Simulation summary

In1 Sb1 Se2 Te1 in R3m was studied in LDA, where its lowest zone-center optical phonon frequency (negative if imaginary) equals 47.51 1/cm. Pb2 S6 Sn1 Ti1 in Amm2 (external pressure of 2 GPa) was studied in AM05, where its calculated band gap equals 0.00 eV. Within PBE+U, BaCoGaF7 in C2 is found to have a ΔE$_{f}$ of -3.17 eV/atom. Within revPBE, WFe in Cmmm (-2% uniaxial strain along [001]) is found to have a net spin moment of 0.00 μ_B/atom. Within MACE-MPA-0 (machine-learned potential), LaNi2Sn2 in I4/mmm is found to have a cell volume per atom of 21.3 Å³/atom. Within PBE+U, Ca1 Co3 Cs4 F12 in P1 is found to have a net spin moment of 0.15 μ_B/atom. Ag2 F7 Ga1 Ni1 in Imma was studied in PBE+U, where its ΔE$_{f}$ equals -2.17 eV/atom. Within PBEsol, Ag2 Mg3 Se4 in P$\bar{4}$3m (remark: doubtful) is found to have a ⟨ε$_{∞}$⟩ of 7.901 and a directionally averaged long-wavelength refractive index of 2.811.